First-principles data

self-standing TiO2(100) film of 6 cationic layers derived from the bulk brookite structure, Miller indices referred to a 9.2 × 5.4 × 5.1 Å cell, 4 H2O adsorbed per 28 Å² surface cell on each side
functional: LDA on r2SCAN+rVV10 geometries
remark: not checked against measurements; these methods wrongly put other TiO2 phases below rutile
relative energy (bulk P42/mnm rutile plus free H2O at 0 K taken as zero): -545.2 meV per cation
parent-crystal energy referenced to the bulk P42/mnm rutile phase: -31.7 meV per cation